Simulation summary

## Sc-site Mn at the commensurate Al3Sc(111)/TaN(0001) heterointerface, with TaN in the WC structure type and Ta-terminated, solute coverage 1 atom per 0.87 nm², 1:4 coincidence cell, 0° rotation, TaN strained -1.6% and -1.6%
RPBE results
remark: not checked against measurements; an idealized interface, with no sites tried inside the TaN
minimum segregation energy over all sites, relative to a substitutional site in bulk Al3Sc (negative if bound): -0.53 eV